Compound, Method, Remark, Result
bilayer with Sb2Te3 on top of MoO3, HSE06 with r2SCAN's spin-orbit shift, "unreliable, as it has next to no gap", calculated lower sheet's gap 3.04 eV
bilayer with PtSTe on top of PtTe2, HSE06 with r2SCAN's spin-orbit shift, -, calculated lower sheet's gap 0.646 eV; calculated upper sheet's gap 1.23 eV
bilayer with phosphorene on top of PtSe2, HSE06 with r2SCAN's spin-orbit shift, -, calculated lower sheet's gap 1.74 eV; calculated upper sheet's gap 1.55 eV
BN on SnS2, HSE06 with r2SCAN's spin-orbit shift, -, calculated lower sheet's gap 2.46 eV; calculated upper sheet's gap 5.65 eV